Computed values

## clean TiN(100) slab, P atom (in C4H10O3P; bonded to 3 O and C) of reacted BuPO3H2 (split into C4H10O3P (on Ti) and H (on Ti)), adsorbed at an areal density of 0.56/nm²
PBEsol ΔSCF on r2SCAN+rVV10 geometries results
remark: not checked against measurements; other products may be lower; the hole is probably overscreened in this small cell
core-level P 2p3/2 binding-energy shift (relative to P bonded to 3 O and C in gaseous BuPO3H2, after adding the adsorbate-free surface's work function): -2.95 eV

## ZrO2(-111) (monoclinic, hydroxylated, bridging OH at 4.5 nm⁻²), P atom (in ClP; bonded to Cl, and to 2 O of the surface) of reacted PCl3 (split into ClP (on O) and 2 × Cl (on Zr)), adsorbed at an areal density of 0.75/nm²
PBEsol ΔSCF on r2SCAN+rVV10 geometries results
remark: not checked against measurements; other products may be lower
P 2p3/2 BE shift from P with 3 bonded Cl neighbors in PCl3 vapor: -2.42 eV